DFT results

At the r²SCAN+rVV10 level, the added Ni atom (originally bonded to 4 Cl) carrying 2 py (py = pyridine) on NiCl2(10-14) with one added NiCl2 unit (1.44 nm² cell) shows a Bader charge of the Ni atom of 1.15 e, a total Bader charge of the ligands of 0.23 e, an outward displacement of the Ni atom of 0.86 Å, a length of the Ni atom's shortest bond to the surface of 2.32 Å and a number of the Ni atom's remaining bonds to the surface of 3.